Computed values

Calculations on a neutral Li interstitial in Ga6N3P2As in Pm (24-atom cell, from the pure elements) with rev-vdW-DF2 (remark: doubtful: it includes the strain energy of another functional's geometry) yield a formation energy E$_{f}$ of 0.51 eV.

With HSE, we obtain for neutral interstitial N in hexagonal Ca$_{6}$FeN$_{5}$ in P6$_{3}$/mcm, #193 (24-atom cell, from the pure elements) (remark: doubtful: it includes the strain energy of another functional's geometry) a formation energy E$_{f}$ of 1.14 eV.

Calculations on a neutral Pd vacancy in monoclinic BaPtPd$_{2}$ in C2/m, #12 (36-atom cell, from the pure elements) with PET-MAD-S 1.6 (machine-learned potential) yield a formation energy E$_{f}$ of 1.45 eV.

Calculations on a neutral Sn vacancy in orthorhombic BaSn$_{2}$O$_{3}$ in Pnna, #52 (24-atom cell, from the pure elements) with GGA-PBEsol yield a formation energy E$_{f}$ of 2.76 eV.

With MS-PBEl, we obtain for neutral interstitial Cd in tetragonal RaCd$_{2}$P$_{2}$ in I4/mmm, #139 (25-atom cell, from the pure elements) a formation energy E$_{f}$ of 3.79 eV.

With GGA-PBEsol, we obtain for neutral C on the Cl site in a sheet of CoC$_{4}$N$_{2}$H$_{4}$Cl$_{2}$ (26-atom cell, from the pure elements) (remark: doubtful) a formation energy E$_{f}$ of 4.64 eV.

With LDA, we obtain for neutral Ni on the Y site in rhombohedral YNiCuZn in R3m, #160 (32-atom cell, from the pure elements) (remark: doubtful: it includes the strain energy of another functional's geometry) a formation energy E$_{f}$ of 3.72 eV.

With GGA-PBEsol, we obtain for a neutral Lu interstitial in monoclinic Lu2O3 in C2/m (30-atom cell, Lu-rich) a formation energy E$_{f}$ of 5.74 eV.

Calculations on neutral Mg on the Cu site in hexagonal Ba$_{4}$Mg$_{2}$RhCu in P$\bar{6}$m2, #187 (32-atom cell, from the pure elements) with r²SCAN+D3(BJ)+SOC (remark: doubtful: it includes the strain energy of another functional's geometry) yield a formation energy E$_{f}$ of 0.35 eV.

Calculations on neutral Zn on the Cd site in orthorhombic ordered Cd$_{0.25}$Zn$_{0.75}$Se in Pmm2, #25 (32-atom cell, from the pure elements) with SevenNet-0 (machine-learned potential) yield a formation energy E$_{f}$ of -0.19 eV.

Calculations on a neutral W vacancy (next to 2 Ta and 6 W) in tetragonal TaW$_{8}$ in I4/mmm, #139 (27-atom cell, Ta-rich) with r²SCAN (remark: doubtful) yield a formation energy E$_{f}$ of 3.94 eV.

With PBEsol+D3, we obtain for a neutral H interstitial in In4GaAlAs6 in Pm (24-atom cell, from the pure elements) (remark: doubtful: it includes the strain energy of another functional's geometry) a formation energy E$_{f}$ of 1.10 eV.

Calculations on a neutral Ca-on-Bi antisite in CaIn2Bi in P4/mmm (32-atom cell, from the pure elements) with r²SCAN+D3(BJ) yield a formation energy E$_{f}$ of 0.16 eV.

Calculations on a neutral Ti vacancy (site 2 of 4) in triclinic Ti$_{8}$ZnSb$_{2}$ in P$\bar{1}$, #2 (33-atom cell, from the pure elements) with PET-OMAD-S (machine-learned potential) yield a formation energy E$_{f}$ of 1.76 eV.

With HSE, we obtain for a neutral Hf vacancy (site 2 of 2) in tetragonal Hf$_{2}$TiNbN$_{4}$ in I$\bar{4}$m2, #119 (32-atom cell, from the pure elements) (remark: doubtful: it includes the strain energy of another functional's geometry) a formation energy E$_{f}$ of 2.27 eV.

Calculations on a neutral Ge interstitial in Ba2Ag4SnGe3 in P-4m2 (30-atom cell, from the pure elements) with r²SCAN+SOC (remark: doubtful: it includes the strain energy of another functional's geometry) yield a formation energy E$_{f}$ of 1.24 eV.